Sc$_{6}$In$_{2}$O (scandium indium oxide) (No. 164) was studied in r²SCAN+rVV10, where its compression modulus equals 83 GPa.

the La-Ir-Cu compound La$_{6}$Ir$_{2}$Cu (No. 162) was studied in r2SCAN, where its density ρ equals 6.92 g/cm^3, its E$_{compound}$ − E$_{competing}$ phases equals 84 meV/atom, its cohesive energy equals 5.06 eV per atom and its Fermi-level density of states equals 1.05 per eV per atom.

Within RPBE against the same mixture relaxed again, Zr$_{6}$CoAs$_{2}$ (zirconium cobalt arsenide) (No. 189) (compare: mixture) is found to have a RPBE energy relative to the mixture of competing phases of -19 meV/atom.

Within the study of adsorption in the RPA (on RPBE's orbitals and r²SCAN's structures), the (010) surface of Y2Ni2Bi (Cmmm) (sites: 1) is found to have a RPA adsorption energy of Cl of -1.96 eV, an OH adsorption energy (RPA) of -1.48 eV and a RPA adsorption energy of Cl relative to that of OH of -0.48 eV.

Within r2SCAN, the (10-11) surface of Ca2NiRh3 (R-3m) (no spin) is found to have an electron work function of 2.6 eV.

Ti$_{4}$GaN$_{2}$ (titanium gallium nitride) (No. 194) was studied in r2SCAN, where its volume per atom equals 13 Å3/atom.

KTb2CuS4 (Cmcm) was studied in r²SCAN+rVV10, where its compression modulus equals 61 GPa.

Within r²SCAN+rVV10, β-CsBiS$_{2}$ is found to have a volume per atom of 33 Å3/atom.